First-principles data

Q: What does transition-state theory on rev-vdW-DF2//r2SCAN+rVV10 give for the reaction MoO2Br* + H2 → MoHOBr(OH)* on monoclinic ZrO₂(-111) terminated by 4.5 bridging OH per nm² and carrying the product of the step O-H* + MoO₂Br₂ → O-MoO₂Br* + HBr (A = 1.33 nm², P = 10 Pa) (remark: not checked against measurements; the product can fall back, so it assumes a further step that takes 1 s; with estimated vibrations)?
A: The log10 of the net turnover frequency in s⁻¹ at 150 °C, neglecting competing reactions is -18.0, the log10 of the net turnover frequency in s⁻¹ at 250 °C, neglecting competing reactions is -16.8, the log10 of the net turnover frequency in s⁻¹ at 350 °C, neglecting competing reactions is -16.0 and the log10 of the net turnover frequency in s⁻¹ at 450 °C, neglecting competing reactions is -15.4.

Task: estimate the transition-state theory on optB88-vdW//r2SCAN+rVV10 result for the reaction [C5H7O2]* + Ru(cymene)(chd) → [C5H7O2]Ru(cymene)* + chd (Ru(cymene)(chd) = (1,3-cyclohexadiene)(p-cymene)ruthenium) at a full inhibitor layer of acetylacetone (enol) (bound by Hacac + NH2* → C5H7O2* + NH3; 3.4 per nm²) on non-crystalline Si₃N₄ with 4.3 surface NH₂ and 4.3 surface NH per square nanometer (A = 1.16 nm², P = 10 Pa) (remark: not checked against measurements; its edge-sharing tetrahedra may be unusually reactive; no saddle was found; one patch of a glass that a learned potential made; the products lie above the transition state; the slab has a lower form; with estimated vibrations).
Answer: log10 of the net turnover frequency in s⁻¹ at 150 °C, neglecting competing reactions -20.2, log10 of the net turnover frequency in s⁻¹ at 250 °C, neglecting competing reactions -16.0 and log10 of the net turnover frequency in s⁻¹ at 350 °C, neglecting competing reactions -13.2

Q: What does transition-state theory on HSE06-D3(BJ)//r2SCAN+rVV10 give for the reaction Ru(dmbd)(CO)2* + H2 → Ru(dmbd)(CO)(H2)* + CO on amorphous MoO3 with 4.1 OH per nm² (a model of molybdenum's native oxide), carrying the product of Ru(dmbd)(CO)3 → Ru(dmbd)(CO)2* + CO (A = 1.46 nm², P = 10 Pa) (remark: not checked against measurements; from a constrained structure, not a true saddle; its electronic state is in doubt; one patch of a glass that a learned potential made; the precursor's own reaction is doubtful; with estimated vibrations)?
A: The log10 of the net turnover frequency in s⁻¹ at 150 °C, neglecting competing reactions is -11.1, the log10 of the net turnover frequency in s⁻¹ at 250 °C, neglecting competing reactions is -7.9, the log10 of the net turnover frequency in s⁻¹ at 350 °C, neglecting competing reactions is -5.8 and the log10 of the net turnover frequency in s⁻¹ at 450 °C, neglecting competing reactions is -4.3.

Q: What does transition-state theory on rev-vdW-DF2//r2SCAN+rVV10 give for the reaction WF6 → WF5* + F* at a full inhibitor layer of (dimethylamino)trimethylsilane (bound by SiMe3(NMe2) + H* → SiC3H9* + C2H7N; 2.7 per nm²) on amorphous Al2O3 with 7.2 OH per nm² (1.11 nm² cell, gas at 10 Pa) (remark: not checked against measurements; one patch of a glass that a learned potential made; the product can fall back, so it assumes a further step that takes 1 s; the slab has a lower form; with estimated vibrations)?
A: The log10 of the net turnover frequency in s⁻¹ at 250 °C, neglecting competing reactions is -23.4, the log10 of the net turnover frequency in s⁻¹ at 400 °C, neglecting competing reactions is -21.1 and the log10 of the net turnover frequency in s⁻¹ at 550 °C, neglecting competing reactions is -19.6.

Q: What does transition-state theory on rev-vdW-DF2//r2SCAN+rVV10 give for the reaction Ru(PhEt)(Et-chd) → Ru(PhEt)* + Et-chd (with further changes of bonds; Ru(PhEt)(Et-chd) = (1-ethyl-1,4-cyclohexadiene)(ethylbenzene)ruthenium) on hydroxylated α-cristobalite SiO₂(101) (4.9 single silanols/nm²) (A = 1.63 nm², P = 10 Pa) (remark: this method missed its lab check on sticking probabilities; a lower path may exist; other bonds change too; the saddle covers only part of the step; the saddle may be that of another motion; with estimated vibrations)?
A: The log10 of the net turnover frequency in s⁻¹ at 150 °C, neglecting competing reactions is -14.8, the log10 of the net turnover frequency in s⁻¹ at 250 °C, neglecting competing reactions is -12.4, the log10 of the net turnover frequency in s⁻¹ at 350 °C, neglecting competing reactions is -10.7 and the log10 of the net turnover frequency in s⁻¹ at 450 °C, neglecting competing reactions is -9.5.

Task: estimate the transition-state theory on optB88-vdW//r2SCAN+rVV10 result for the reaction HfCl4 → HfCl3* + Cl* at a full inhibitor layer of dichlorodimethylsilane (bound by SiMe2Cl2 + H* → SiC2H6Cl* + HCl; 3.3 per nm²) on a-HfO₂ with an OH site density of 6.7 sites/nm² (A = 1.19 nm², P = 10 Pa) (remark: not checked against measurements; an unconfirmed saddle; one patch of a glass that a learned potential made; the product can fall back, so it assumes a further step that takes 1 s; with estimated vibrations).
Answer: log10 of the net turnover frequency in s⁻¹ at 150 °C, neglecting competing reactions -26.2, log10 of the net turnover frequency in s⁻¹ at 250 °C, neglecting competing reactions -23.7 and log10 of the net turnover frequency in s⁻¹ at 350 °C, neglecting competing reactions -22.1

Task: estimate the transition-state theory on optB88-vdW//r2SCAN+rVV10 result for the reaction C6H5* + H2O → C6H6 + OH* at a full inhibitor layer of C6H6 (bound by C6H6 → C6H5* + ½ H2; 2.7 per nm²) on W (110), bare (A = 1.48 nm², P = 10 Pa) (remark: r2SCAN+rVV10 missed its lab check on layers' densities and losses; includes a rearrangement of the surface; the loss may only thin the layer).
Answer: log10 of the net turnover frequency in s⁻¹ at 150 °C, neglecting competing reactions 2.5, log10 of the net turnover frequency in s⁻¹ at 250 °C, neglecting competing reactions 2.1, log10 of the net turnover frequency in s⁻¹ at 350 °C, neglecting competing reactions 1.9 and log10 of the net turnover frequency in s⁻¹ at 450 °C, neglecting competing reactions 1.7

Task: estimate the transition-state theory on optB88-vdW//r2SCAN+rVV10 result for the reaction MoO2Cl2 → MoO2Cl* + Cl* at a full inhibitor layer of aniline (bound by aniline → aniline*; 1.3 per nm²) on Ir (111), bare (A = 1.59 nm², P = 10 Pa) (remark: not checked against measurements; the product can fall back, so it assumes a further step that takes 1 s; with estimated vibrations).
Answer: log10 of the net turnover frequency in s⁻¹ at 250 °C, neglecting competing reactions 2.0, log10 of the net turnover frequency in s⁻¹ at 400 °C, neglecting competing reactions 1.6 and log10 of the net turnover frequency in s⁻¹ at 550 °C, neglecting competing reactions 1.2

Task: estimate the transition-state theory on r2SCAN+rVV10 result for the reaction HfCp(NMe2)3 → Hf(C5H5)(NMe2)2* + NMe2* (HfCp(NMe2)3 = (cyclopentadienyl)tris(dimethylamido)hafnium) on bare (110) face of NiAl (A = 0.92 nm², P = 10 Pa) (remark: this method missed its lab check on sticking probabilities; crowded by its periodic images; the product can fall back, so it assumes a further step that takes 1 s; the saddle may be that of another motion).
Answer: log10 of the net turnover frequency in s⁻¹ at 150 °C, neglecting competing reactions -6.0, log10 of the net turnover frequency in s⁻¹ at 250 °C, neglecting competing reactions -8.5, log10 of the net turnover frequency in s⁻¹ at 350 °C, neglecting competing reactions -10.1 and log10 of the net turnover frequency in s⁻¹ at 450 °C, neglecting competing reactions -11.3

Task: estimate the transition-state theory on r2SCAN+rVV10 result for the reaction Hf(OiPr)4 → Hf(OiPr)3* + OiPr* (Hf(OiPr)4 = tetraisopropoxohafnium) on Pt (111), bare (A = 1.67 nm², P = 10 Pa) (remark: this method missed its lab check on sticking probabilities; its electronic state is in doubt; the product can fall back, so it assumes a further step that takes 1 s; the saddle may be that of another motion; with estimated vibrations).
Answer: log10 of the net turnover frequency in s⁻¹ at 150 °C, neglecting competing reactions -5.6, log10 of the net turnover frequency in s⁻¹ at 250 °C, neglecting competing reactions -4.1, log10 of the net turnover frequency in s⁻¹ at 350 °C, neglecting competing reactions -3.1 and log10 of the net turnover frequency in s⁻¹ at 450 °C, neglecting competing reactions -2.4

Q: What does transition-state theory on HSE06-D3(BJ)//r2SCAN+rVV10 give for the reaction [C4H9S]* + Hf(NMe2)4 → NMe2* + [C4H9S]Hf(NMe2)3 (Hf(NMe2)4 = tetrakis(dimethylamido)hafnium) at a full inhibitor layer of butanethiol (bound by BuSH + OH* → C4H9S* + H2O; 5.5 per nm²) on hydroxylated wurtzite ZnO(0001), with 5.6 bridging OH per nm² (1.44 nm² cell, gas at 10 Pa) (remark: not checked against measurements; from a constrained structure, not a true saddle; the final products' energy is unknown; the polar slab has an unscreened field; with estimated vibrations)?
A: The log10 of the net turnover frequency in s⁻¹ at 150 °C, neglecting competing reactions is -83.2, the log10 of the net turnover frequency in s⁻¹ at 250 °C, neglecting competing reactions is -68.8 and the log10 of the net turnover frequency in s⁻¹ at 350 °C, neglecting competing reactions is -58.9.

Q: What does transition-state theory on rev-vdW-DF2//r2SCAN+rVV10 give for the reaction C4H10N* → C4H9* + HN* at a full inhibitor layer of butylamine (bound by BuNH2 → C4H10N* + ½ H2; 5.9 per nm²) on Mo (110), bare (surface cell area 1.54 nm²) (remark: r2SCAN+rVV10 missed its lab check on layers' densities and losses; the loss may only thin the layer; the products may lie far above their lowest places; the top and products are at different molecules of the layer; with estimated vibrations)?
A: The log10 of the net turnover frequency in s⁻¹ at 350 °C, neglecting competing reactions is 3.7 and the log10 of the net turnover frequency in s⁻¹ at 450 °C, neglecting competing reactions is 3.8.

Task: estimate the transition-state theory on optB88-vdW//r2SCAN+rVV10 result for the reaction Ta(NMe2)5 → Ta(NMe2)4* + NMe2* (Ta(NMe2)5 = pentakis(dimethylamido)tantalum) on bare cubic TaN(100), distorted (1.54 nm² cell, gas at 10 Pa) (remark: r2SCAN+rVV10 missed its lab check on sticking probabilities; a higher saddle may lie on the way; a structure isn't fully relaxed; its electronic state is in doubt; the adsorbed molecule has a nearly broken bond; the ideal slab's distortion is peculiar to this cell; the saddle covers only part of the step; the saddle may be that of another motion).
Answer: log10 of the net turnover frequency in s⁻¹ at 150 °C, neglecting competing reactions 4.1, log10 of the net turnover frequency in s⁻¹ at 250 °C, neglecting competing reactions 4.1, log10 of the net turnover frequency in s⁻¹ at 350 °C, neglecting competing reactions 4.0 and log10 of the net turnover frequency in s⁻¹ at 450 °C, neglecting competing reactions 4.0

Q: What does transition-state theory on ωB97M-V//r2SCAN+rVV10 give for the reaction Si-H* + HfCp(NMe2)3 → Si-Hf(C5H5)(NMe2)2* + HNMe2 (HfCp(NMe2)3 = (cyclopentadienyl)tris(dimethylamido)hafnium) on H-covered Si₀.₅Ge₀.₅(100)-(2×1) in which both atoms of every dimer carry one H each (A = 1.22 nm², P = 10 Pa) (remark: r2SCAN+rVV10 missed its lab check on sticking probabilities; one random arrangement of the alloy; with estimated vibrations)?
A: The log10 of the net turnover frequency in s⁻¹ at 150 °C, neglecting competing reactions is -3.0, the log10 of the net turnover frequency in s⁻¹ at 250 °C, neglecting competing reactions is -2.9, the log10 of the net turnover frequency in s⁻¹ at 350 °C, neglecting competing reactions is -2.8 and the log10 of the net turnover frequency in s⁻¹ at 450 °C, neglecting competing reactions is -2.7.

Task: estimate the transition-state theory on rev-vdW-DF2//r2SCAN+rVV10 result for the reaction HfCp2Me2 → C12H15Hf* + H* (by C-H scission; HfCp2Me2 = bis(cyclopentadienyl)dimethylhafnium) at a full inhibitor layer of (dimethylamino)trimethylsilane (bound by SiMe3(NMe2) → SiC5H14N* + ½ H2; 1.9 per nm²) on Ru (0001), bare (A = 1.57 nm², P = 10 Pa) (remark: not checked against measurements; assumes that the H is carried off; the inhibitors move aside, over an unknown barrier; with estimated vibrations).
Answer: log10 of the net turnover frequency in s⁻¹ at 150 °C, neglecting competing reactions -2.9, log10 of the net turnover frequency in s⁻¹ at 250 °C, neglecting competing reactions -3.0 and log10 of the net turnover frequency in s⁻¹ at 350 °C, neglecting competing reactions -3.0

Task: estimate the transition-state theory on optB88-vdW//r2SCAN+rVV10 result for the reaction [C6H6N]* + Ru(acac)2(CO)2 → acac* + [C6H6N]Ru(acac)(CO)2 (Ru(acac)2(CO)2 = bis(acetylacetonato)dicarbonylruthenium) at a full inhibitor layer of aniline (bound by aniline → C6H6N* + ½ H2; 5.4 per nm²), less one molecule per cell, on Cu (111), bare (A = 1.48 nm², P = 10 Pa) (remark: not checked against measurements; a surface atom is drawn up, over an unknown barrier; an inhibitor lifts off the surface, over an unknown barrier; from a constrained structure, not a true saddle; the final products' energy is unknown; with estimated vibrations).
Answer: log10 of the net turnover frequency in s⁻¹ at 150 °C, neglecting competing reactions -26.4, log10 of the net turnover frequency in s⁻¹ at 250 °C, neglecting competing reactions -21.7 and log10 of the net turnover frequency in s⁻¹ at 350 °C, neglecting competing reactions -18.5

Q: What does transition-state theory on rev-vdW-DF2//r2SCAN+rVV10 give for the reaction AlHMe2 → C2H6Al* + H* (by C-H scission, on the surface's metal atoms; AlHMe2 = hydridodimethylaluminium) at a full inhibitor layer of aniline (bound by aniline → C6H6N* + ½ H2; 4.5 per nm²), less one molecule per cell, on bare TiN(100) (1.78 nm² cell, gas at 10 Pa) (remark: not checked against measurements; assumes that the H is carried off; with estimated vibrations)?
A: The log10 of the net turnover frequency in s⁻¹ at 150 °C, neglecting competing reactions is -14.3, the log10 of the net turnover frequency in s⁻¹ at 250 °C, neglecting competing reactions is -9.1 and the log10 of the net turnover frequency in s⁻¹ at 350 °C, neglecting competing reactions is -7.1.

Q: What does transition-state theory on optB88-vdW//r2SCAN+rVV10 give for the reaction Ru(EtCp)2 → Ru(EtCp)* + EtCp* (Ru(EtCp)2 = bis(ethylcyclopentadienyl)ruthenium) on amorphous-like RuO₂ layer on Ru(0001) with 3.8 surface OH per nm² (modelling Ru's native oxide) (A = 1.57 nm², P = 10 Pa) (remark: r2SCAN+rVV10 missed its lab check on sticking probabilities; a lower path may exist; its electronic state is in doubt; one patch of a glass that a learned potential made; the product can fall back, so it assumes a further step that takes 1 s; the saddle covers only part of the step; with estimated vibrations)?
A: The log10 of the net turnover frequency in s⁻¹ at 150 °C, neglecting competing reactions is -20.1, the log10 of the net turnover frequency in s⁻¹ at 250 °C, neglecting competing reactions is -18.3, the log10 of the net turnover frequency in s⁻¹ at 350 °C, neglecting competing reactions is -17.8 and the log10 of the net turnover frequency in s⁻¹ at 450 °C, neglecting competing reactions is -17.4.

Q: What does transition-state theory on r2SCAN+rVV10 give for the reaction Si3H8 → SiH(SiH3)2* + H* on clean germanium (100) surface with p(2×2) ordering of buckled dimers (A = 1.28 nm², P = 10 Pa) (remark: this method missed its lab check on sticking probabilities; a lower path may exist)?
A: The log10 of the net turnover frequency in s⁻¹ at 150 °C, neglecting competing reactions is 2.5, the log10 of the net turnover frequency in s⁻¹ at 250 °C, neglecting competing reactions is 1.8, the log10 of the net turnover frequency in s⁻¹ at 350 °C, neglecting competing reactions is 1.4 and the log10 of the net turnover frequency in s⁻¹ at 450 °C, neglecting competing reactions is 0.7.

Task: estimate the transition-state theory on rev-vdW-DF2//r2SCAN+rVV10 result for the reaction [C6H6N]* + Ru(tmm)(CO)3 → [C6H6N]Ru(tmm)(CO)2* + CO (Ru(tmm)(CO)3 = tricarbonyl(trimethylenemethane)ruthenium) at a full inhibitor layer of aniline (bound by aniline + OH* → C6H6N* + H2O; 4.3 per nm²), less one molecule per cell, on a-InGaZnO₄ with an OH site density of 6.9 sites/nm² (A = 1.16 nm², P = 10 Pa) (remark: not checked against measurements; a higher saddle may lie on the way; a spectator ligand has slipped on or left its metal; one patch of a glass that a learned potential made; the slab has a lower form; with estimated vibrations).
Answer: log10 of the net turnover frequency in s⁻¹ at 150 °C, neglecting competing reactions -33.5, log10 of the net turnover frequency in s⁻¹ at 250 °C, neglecting competing reactions -27.3 and log10 of the net turnover frequency in s⁻¹ at 350 °C, neglecting competing reactions -23.0

Q: What does transition-state theory on rev-vdW-DF2//r2SCAN+rVV10 give for the reaction Ru(cymene)(chd·H)* + H2 → RuH(cymene)(chd·H)* + H* (with that H on an atom that held the fragment) on amorphous Ta₂O₅ surface with 4.7 OH per nm², after Ru(cymene)(chd) adsorption via H transfer from O-H* to chd, giving O-Ru(cymene)(chd·H)* (A = 1.27 nm², P = 10 Pa) (remark: not checked against measurements; a by-product's leaving isn't counted; a lower path may exist; a product has no bond to the surface, and might desorb; one patch of a glass that a learned potential made; other bonds change too; the product can fall back, so it assumes a further step that takes 1 s; the slab has a lower form; with estimated vibrations)?
A: The log10 of the net turnover frequency in s⁻¹ at 150 °C, neglecting competing reactions is -8.0, the log10 of the net turnover frequency in s⁻¹ at 250 °C, neglecting competing reactions is -6.9, the log10 of the net turnover frequency in s⁻¹ at 350 °C, neglecting competing reactions is -7.5 and the log10 of the net turnover frequency in s⁻¹ at 450 °C, neglecting competing reactions is -7.9.

Task: estimate the transition-state theory on optB88-vdW//r2SCAN+rVV10 result for the reaction O-H* + Hf(OtBu)4 → O-Hf(OtBu)3* + tBuOH (Hf(OtBu)4 = tetrakis(tert-butoxo)hafnium) on amorphous Si₂N₂O (1.7 NH₂/nm², 3.4 OH/nm², 3.4 NH/nm²) (A = 1.18 nm², P = 10 Pa) (remark: r2SCAN+rVV10 missed its lab check on sticking probabilities; a lower, reacted state exists; crowded by its periodic images; its edge-sharing tetrahedra may be unusually reactive; one patch of a glass that a learned potential made; the slab has a lower form).
Answer: log10 of the net turnover frequency in s⁻¹ at 150 °C, neglecting competing reactions 4.1, log10 of the net turnover frequency in s⁻¹ at 250 °C, neglecting competing reactions 4.0, log10 of the net turnover frequency in s⁻¹ at 350 °C, neglecting competing reactions 3.8 and log10 of the net turnover frequency in s⁻¹ at 450 °C, neglecting competing reactions 2.8

Task: estimate the transition-state theory on HSE06-D3(BJ)//r2SCAN+rVV10 result for the reaction MoCl3(μ-O)* + H2 → MoHCl2(μ-O)* + HCl on Si(100)-(2×1), with one H on each dimer atom, carrying the product of MoOCl4 → MoOCl3* + Cl* (opening one of the surface's Si-Si bonds) (A = 1.18 nm², P = 10 Pa) (remark: not checked against measurements; a lower path may exist; other bonds change too; the precursor's own reaction is doubtful).
Answer: log10 of the net turnover frequency in s⁻¹ at 150 °C, neglecting competing reactions -9.5, log10 of the net turnover frequency in s⁻¹ at 250 °C, neglecting competing reactions -7.2, log10 of the net turnover frequency in s⁻¹ at 350 °C, neglecting competing reactions -5.7 and log10 of the net turnover frequency in s⁻¹ at 450 °C, neglecting competing reactions -4.6